Compound; System; Theory; Remark; Result
splitting of adsorbed O2 into 2 adsorbed oxygen atoms on the rhodium (111) surface carrying 2.0 CH2CHCH2 species per square nanometer; simulation cell of 1.01 nm² in the surface plane; RPBE//rev-vdW-DF2; not checked against measurements; reaction energy (each species adsorbed separately) -2.58 eV
amorphous Ta2O5 with 4.7×10¹⁴ OH/cm²; reaction Hf(OiPr)4 → Hf(OiPr)3* + OiPr* (Hf(OiPr)4 = tetraisopropoxohafnium), lateral cell area: 1.27 nm²; rev-vdW-DF2//r2SCAN+rVV10; "not checked against measurements; one patch of a glass that a learned potential made; the slab has a lower form"; reaction energy (from the separated reactants to the adsorbed products) -2.64 eV
decomposition of adsorbed Ru(acac)2 to adsorbed Ru(CH3C(O)CHC(CH2)O)(acac) and adsorbed atomic hydrogen on Ru(0001); acac: acetylacetonate; r2SCAN+rVV10//rev-vdW-DF2; this method puts whole depositions too far uphill; reaction energy (each species adsorbed separately) -0.81 eV
the reaction SiBr3Cl* → SiBr3* + Cl* on Si-terminated TiSi(210) (axes b < c < a); -; r2SCAN+rVV10//rev-vdW-DF2; not checked against measurements; reaction energy (each species adsorbed separately) -1.78 eV
Si3N4(0001) (β phase) covered by NH2 at 6.0 per nm² and NH at 6.0 per nm²; "etch step (*N)2SiF2 + H2O(g) → (*N)SiF2(OH) + *NH (H2O breaking the Si-N back bond; once the site has reacted with 1 HF; the site also has a dative bond to *NH2), lateral cell area of 1.50 nm²"; rev-vdW-DF2//r2SCAN+rVV10; "not checked against measurements; other bonds change too"; reaction energy (from the separated reactants to the product, at the best site found) -1.16 eV
HBr_ads → Br_ads + H_ads on tetragonal-phase MoSi2(112), Si-terminated; -; rev-vdW-DF2; not checked against measurements; reaction energy (each species adsorbed separately) -1.78 eV
the reaction SiI2CH2CHCH2* → SiICH2CHCH2* + I* on Ni/Si-terminated NiSi(111); -; optB88-vdW//rev-vdW-DF2; "not checked against measurements; the surface itself rearranges"; reaction energy (each species adsorbed separately) -0.55 eV
TaI* → Ta* + I* on Al-terminated Al3Ta(110); -; RPBE//rev-vdW-DF2; this method puts whole depositions too far uphill; reaction energy (each species adsorbed separately) 0.63 eV
dissociation of adsorbed CH3CCH into adsorbed CH3CC and H on the Al/Rh-terminated RhAl(110) surface; -; optB88-vdW//rev-vdW-DF2; not checked against measurements; reaction energy (each species adsorbed separately) 0.47 eV
hydroxylated monoclinic ZrO2(-111), with 4.5 bridging OH per nm²; "reaction C4H10O3P* + H2 → BuPO3H2 + H* at a full inhibitor layer of butylphosphonic acid (bound by BuPO3H2 + OH* → PC4H10O3* + H2O; 4.5 per nm²), 1.33 nm² cell"; HSE06-D3(BJ)//r2SCAN+rVV10; "r2SCAN+rVV10 missed its lab check on layers' densities and losses; other bonds change too; the reference surface relaxed to a lower form"; "reaction energy (from the separated reactants to the adsorbed products) 2.63 eV; reaction energy (from the separated reactants to the separated products) 3.45 eV; desorption energy of the gaseous product 0.82 eV"
BHOC(CH3)(CHC(CH3)(O))* → acac* + BH* on Ir(111); acac: acetylacetonate; r2SCAN+rVV10//rev-vdW-DF2; not checked against measurements; reaction energy (each species adsorbed separately) -0.02 eV
adsorbate-free Ge-terminated Si(001) surface with 2×1 periodicity; reaction S (adatom) + Ge (top layer) → S (top layer) + Ge (adatom) (an adatom's exchange into the top layer), 2.36 nm² slab cell; HSE06-D3(BJ)//r2SCAN+rVV10; not checked against measurements; reaction energy -0.38 eV
hydroxylated monoclinic-phase HfO2 (-111), OH site density 2.3 per nm² terminal plus 2.3 per nm² bridging; reaction O-H* + MoCl5 → O-MoCl4* + HCl (first ligand exchange), 1.31 nm² slab cell; HSE06-D3(BJ)//r2SCAN+rVV10; "not checked against measurements; other bonds change too"; reaction energy (from the separated reactants to the separated products) -1.72 eV
4H-SiC(0001) with bilayer-height steps and H termination away from the reaction site; reaction H(g) + CH3* → CH4(g) (abstraction by a radical) at a surface C atom at a step's edge, with an H-terminated C neighbour, 2.62 nm² supercell; RPBE//r2SCAN+rVV10; not checked against measurements; reaction energy (from the separated reactants to the separated products) -1.87 eV
reaction Si2H6* + Cl* → SiH3SiH2* + HCl* on Si-terminated ZrSi2(021) (axes c < a < b); -; RPBE//rev-vdW-DF2; "not checked against measurements; a pose with a barely broken bond is lower"; reaction energy (each species adsorbed separately) 0.52 eV
Ta(NH2)Cl4* dissociation to Ta(NH)Cl4* + H* over ε-TaN(10-11) with N termination; -; optB88-vdW//rev-vdW-DF2; "this method puts whole depositions too far uphill; a bond is so stretched that an adsorbate may be little more than its pieces"; reaction energy (each species adsorbed separately) -1.17 eV
glassy Y2Si2O7; reaction Si-O + H2O → Si-OH + H-O of one molecule with one Si-O bond, minimum over the sampled bonds of this type; rev-vdW-DF2 on r2SCAN+rVV10 geometries; "the same calculation in r2SCAN+rVV10 missed its lab check on reaction energies; a learned potential made the glass; the search is unsure in glasses with a metal"; reaction energy (from the free gas and the empty glass, negative if favourable) -0.84 eV
the reaction Al(CH3CH(CH2)CH3)3Br* + ScBr2* → Al(CH3CH(CH2)CH3)2Br* + Sc(CH3CH(CH2)CH3)Br2* on Al/Sc-terminated Al3Sc(111); -; r2SCAN+rVV10//rev-vdW-DF2; this method puts whole depositions too far uphill; reaction energy (each species adsorbed separately) -0.85 eV
BHOC(CH3)(CHC(CH3)(O))* → acac* + BH* on Cu(111); acac: acetylacetonate; optB88-vdW//rev-vdW-DF2; not checked against measurements; reaction energy (each species adsorbed separately) 0.77 eV
bridged organosilica glass (SiCOH) with 25% CH2 and 75% O bridges (simulated as Si32C16O48H32); reaction Si-C + H2 → Si-H + H-C of one molecule with one Si-C bond, at one 1.87 Å Si–C linkage selected for a low-energy final state, target Si bonded to 2 O and 2 C, leaving C to 2 H and 2 Si, with Si–C–X angles of 107°, 111° and 116°; r2SCAN on r2SCAN+rVV10 geometries; "the same calculation in r2SCAN+rVV10 missed its lab check on reaction energies; the glass is a bond-switching model"; reaction energy (from the free gas and the empty glass, negative if favourable) -0.08 eV
otherwise passivated Si(001)-(2×1):Cl surface; "reaction GeH2(g) → GeH2* (addition to dangling bonds; the Ge atom bridges the two sites) at the two atoms of one dimer (bare Si and bare Si), periodic cell with a 2.36 nm² cross section"; rev-vdW-DF2//r2SCAN+rVV10; not checked against measurements; reaction energy (from the separated reactants to the product) -2.94 eV
Cu2O(100) slab with 5.6 bridge-bonded OH per nm² (native Cu oxide model); reaction O-H* + HfCl4 → O-HfCl3* + HCl, lateral cell area: 1.43 nm²; rev-vdW-DF2//r2SCAN+rVV10; not checked against measurements; "reaction energy (from the separated reactants to the adsorbed products) -0.54 eV; reaction energy (from the separated reactants to the separated products) -0.58 eV; desorption energy of the gaseous product -0.05 eV"
Mo (110), bare; "reaction SiMe2(nOct)(NMe2) → C12H28NSi* + H* (by C-H scission; SiMe2(nOct)(NMe2) = (dimethylamino)dimethyl(octyl)silane), lateral cell area: 1.54 nm²"; RPBE//r2SCAN+rVV10; not checked against measurements; reaction energy (from the separated reactants to the adsorbed products, with the surface annealed) 0.39 eV
glassy TiO2; reaction Ti-O + H2O → Ti-OH + H-O of one molecule with one Ti-O bond, 3 typical bonds, averaged; r2SCAN+rVV10; "this method missed its lab check on reaction energies; a learned potential made the glass; the search is unsure in glasses with a metal; at some sites the attacked bond doesn't fully break"; reaction energy (from the free gas and the empty glass, negative if favourable) 0.46 eV
bare WC(0001), ending in W; etch step XeF2(g) → F (on 1 W) + XeF (on 3 W) (XeF2 breaking its Xe-F bond), lateral cell area of 0.88 nm²; rev-vdW-DF2//r2SCAN+rVV10; not checked against measurements; reaction energy (from the separated reactants to the product) -3.01 eV
amorphous Al2O3 with 7.2×10¹⁴ OH/cm²; "reaction C2H3O2* + H* → AcOH at a full inhibitor layer of acetic acid (bound by AcOH + OH* → C2H3O2* + H2O; 5.4 per nm²), lateral cell area: 1.11 nm²"; ωB97M-V//r2SCAN+rVV10; "r2SCAN+rVV10 missed its lab check on layers' densities and losses; one patch of a glass that a learned potential made; the slab has a lower form"; reaction energy (to the adsorbed products) 1.34 eV
otherwise clean germanium (001)-(2×1) surface; reaction Cl* + H* → HCl(g) (recombinative desorption) at the two atoms of one dimer (Ge-Cl and Ge-H), 2.56 nm² slab cell; r2SCAN+rVV10; not checked against measurements; "reaction energy (to the separated products) 1.95 eV; reaction energy (to the adsorbed products, before desorption) 1.63 eV; desorption energy of the gaseous product 0.32 eV"
glassy Si2N2O; reaction Si-O + H2 → Si-H + H-O of one molecule with one Si-O bond, for one 1.63 Å Si–O bond selected for low transition-state energy, attacked Si coordinated by 3 O and 1 N, leaving O by 2 Si, Si–O–Si angle 120°; rev-vdW-DF2 on r2SCAN+rVV10 geometries; "the same calculation in r2SCAN+rVV10 missed its lab check on reaction energies; a learned potential made the glass; the attacked bond doesn't fully break"; reaction energy (from the free gas and the empty glass, negative if favourable) 0.44 eV
the reaction cyclo[C(CH2CH3)(SiH)CHCHCHCH]* → (EtCp)* + SiH* on Ru/Si-terminated CsCl-type RuSi(110); -; RPBE//rev-vdW-DF2; not checked against measurements; reaction energy (each species adsorbed separately) 0.40 eV
dissociation of adsorbed C2H2 into adsorbed CHC and H on the N/Ti-terminated TiN(100) surface; -; optB88-vdW//rev-vdW-DF2; not checked against measurements; reaction energy (each species adsorbed separately) 0.31 eV
the reaction Ir(C2H5)F5* → Ir(C2H4)F5* + H* on Al/Ir-terminated IrAl(110); -; rev-vdW-DF2; this method puts whole depositions too far uphill; reaction energy (each species adsorbed separately) -0.62 eV
formation of SiBrCl2* and an adsorbed chlorine atom from SiBrCl3* on silicon-terminated C49-type TiSi2(021) (Miller indices for a < c < b); -; optB88-vdW//rev-vdW-DF2; not checked against measurements; reaction energy (each species adsorbed separately) -1.17 eV